Task: estimate the SevenNet-0 (machine-learned potential) result for Al2SnSe in I-42d.
Answer: G_VRH 12.68 GPa, Young's modulus (Voigt–Reuss–Hill average) 34.80 GPa, second-order elastic constant C11 57.39 GPa, second-order elastic constant C12 44.74 GPa, second-order elastic constant C13 37.39 GPa and second-order elastic constant C33 55.05 GPa

Task: estimate the r²SCAN result for Sn3STe2 in C2/m (on the lattice of Ge3STe2).
Answer: bulk modulus B0 72 GPa

Task: estimate the PET-OMat-S (machine-learned potential) result for AlAs7B6 in R3, no. 146.
Answer: lowest zone-center optical phonon frequency (negative if imaginary) 148.9 cm-1

Task: estimate the GGA-PBEsol result for BaFGeSc in P4/nmm, no. 129.
Answer: G_VRH 23.14 GPa, Young's modulus (Voigt–Reuss–Hill average) 58.95 GPa, second-order elastic constant C11 90.76 GPa, second-order elastic constant C12 22.83 GPa and second-order elastic constant C13 32.08 GPa

Task: estimate the vdW-DF-cx result for AlBa7Bi2O2 in I4/mmm, no. 139.
Answer: N(E) within ~0.4 eV of EF 0.456 states/eV per atom

Task: estimate the GGA-PBEsol result for GaN3ScY in Imm2, no. 44 (at 2.5 GPa).
Answer: direction-averaged hole mass mh (harmonic mean) 0.574 m₀

Task: estimate the HISS result for CoMgNi3O8 in R-3m, no. 166 (-1.5% biaxial strain in the (11-20) plane) (remark: doubtful: the cells may differ in a second way, such as a distortion that only some of them made, so their differences needn't come from the stated change).
Answer: N(E) within ~0.4 eV of EF 0.252 states/eV per atom, E(ε) − E(0) -1.661 meV/atom and average in-plane stress (tensile positive) -4.772 GPa

Q: What does WC give for Se2Sr in Pnnm, no. 58?
A: The calculated VBM–CBM gap is 1.33 eV.